Computed values

When phosphorus on the tellurium site (PTe) (next to 1 Hf and 2 Pt) in a sheet of HfPtSe₃Te (with 16.7% phosphorus) is calculated with DFT (PBEsol), the out-of-plane distance between the outermost atoms is 3.711 Å, the mean distance between the dopant and its 3 nearest neighbours is 2.456 Å and the areal strain based on area per atom is -1.268 %.
We ran DFT (PBE) on a neutral sulfur-on-selenium antisite defect (SSe) in a sheet of Ga₂SeS (48-atom supercell) and found that its out-of-plane distance between the outermost atoms is 3.452 Å, its mean outward relaxation of the nearest neighbours around the defect is 0.013 Å and its largest atomic shift in the host crystal is 0.070 Å.